MoC (P-6m2), Ag migration by the vacancy mechanism, on C's site, paired with a vacancy of C
functional: optB86b-vdW on r2SCAN geometries
remark: not checked against measurements; an upper bound; activation energies built on it missed their lab check
migration barrier (within the (001) plane): 2.77 eV
upper bound on the migration barrier (in all three dimensions): 4.42 eV
top of the highest hop in which the guest moves (above the lowest guest-vacancy pair): 1.58 eV

wurtzite AlN, zinc–zinc complex (ZnAl–ZnAl), charge -1, spin 1/2, about Cs symmetry, nucleus: Al with 4 N at 1.87 to 1.91 Å, 4.36 Å from the atom with the most spin, mean of 2 alike
functional: HSE
quadrupole coupling eQVzz/h of ²⁷Al: 3.20 MHz
field-gradient asymmetry η: 0.83
net spin on the atom (in its Voronoi cell): 0.001 electrons
net d spin on the atom (in its PAW sphere): 0.001 electrons

cubic Dy2O3, dysprosium-site strontium (SrDy), on the 8a site with 6 O neighbours at a mean 2.28 Å
functional: DD-RSH-CAM
distance from the Sr atom to its nearest neighbour, O (charge +1): 2.38 Å
displacement of the Sr atom from the lattice site (charge +1): 0.06 Å
distance from the Sr atom to its nearest neighbour, O (charge -1): 2.43 Å
displacement of the Sr atom from the lattice site (charge -1): 0.00 Å

alpha-quartz GeO2 (P3121), N on O's site next to P on Ge's site, charge 0, atom: N with 1 P at 1.54 Å and 1 Ge at 1.76 Å, part of the defect
functional: HSE06 ΔSCF on r2SCAN geometries
remark: such values missed their lab check
core-level N 1s binding-energy shift (relative to N on O's site at charge -1): 1.38 eV

monoclinic HfO2 (P21/c), strontium–vacancy complex (SrHf–VO), charge +1, spin 1/2, on the O site with 3 Hf at a mean 2.08 Å, about C1 symmetry, nucleus: O with 3 Hf at 2.04 to 2.20 Å, 2.97 Å from the atom with the most spin
functional: PBEsol on HSE06 geometries
remark: this charge is never the stable one
isotropic ¹⁷O hyperfine coupling a: -1.77 MHz
axial ¹⁷O hyperfine coupling b (A∥ = a + 2b): -4.97 MHz
quadrupole coupling eQVzz/h of ¹⁷O: 1.02 MHz
net spin on the atom (in its Voronoi cell): 0.031 electrons

diamond (Fd-3m) with Ga on 0.781% of the C sites (1.4×10²¹ cm⁻³), periodic array of neutral dopants, at the undoped r2SCAN lattice, no spin-orbit coupling
functional: HSE06 on r2SCAN geometries
remark: not checked against measurements; its carriers are neither clearly free nor bound; the valence band edge is ill-defined
shift on doping of the lowest level into which the valence band edge splits (minority spin): -0.457 eV
spectral weight of the lowest level into which the valence band edge splits (minority spin): 54 %
shift on doping of the second-lowest level into which the valence band edge splits (minority spin): 0.818 eV
spectral weight of the second-lowest level into which the valence band edge splits (minority spin): 43 %

a shorted capacitor of polar (Pca21) Hf0.5Zr0.5O2 (001) between Ta-ended TaN(111) electrodes, 8 cation planes thick, ordered alloy, rock-salt TaN strained to fit the film, abrupt single-domain model, polarization counted from cubic fluorite, with 1/2 O removed and 1/2 N added for each outermost cation at its top interface, polarized away from the top interface
functional: PBEsol on r2SCAN+rVV10 geometries
remark: not checked against measurements; an electrode reconstructed
out-of-plane electric field in the film (negative if it opposes the polarization): 2.4 MV/cm

α-Al2O3 (R-3c), yttrium–oxygen complex (Y_Al–O_i), charge 0, atom: O with 1 O at 1.43 Å and 3 Al at 1.85 to 1.97 Å, bonded to the defect's own O
functional: r2SCAN ΔSCF
remark: such values missed their lab check
core-level O 1s binding-energy shift (relative to the perfect crystal): 2.22 eV
initial-state part of the O 1s shift (relative to the perfect crystal): 2.46 eV
final-state (screening) part of the O 1s shift (relative to the perfect crystal): -0.24 eV